Simulation summary

compound, case, functional, remark, result
α-cristobalite SiO2(101) surface with 4.9 single silanol groups/nm², "reaction O-AlCl2* + N2H4 → O-AlCl(NHNH2)* + HCl (co-reactant's ligand exchange; following O-H* + AlCl3 → O-AlCl2* + HCl; the grafted Al is bonded to one O and one OH of the surface), simulation cell of area 1.63 nm²", r2SCAN+rVV10, the saddle covers only part of the step, out-of-plane dipole moment change per cell from the starting surface to the transition state (outward positive) -0.15 e Å
amorphous HfO2 surface with OH at an areal density of 6.7 nm⁻², "Ti atom (bonded to 4 O, and to 2 O of the surface) of intact adsorbed Ti(OMe)4, coverage = 0.84/nm2", PBEsol ΔSCF on r2SCAN+rVV10 geometries, "its lab check passed, but had no case like this; one small patch, and a learned potential made the glass; its calibration, in a metal, may not carry over; a bond of the surface opens; less sure, as electrons probably drifted into a level that the hole pulls down; less sure for a transition metal in a compound", "Ti 2p3/2 BE (vs. E_vac of the adsorbate-free surface, one-point calibration to experiment) 461.90 eV"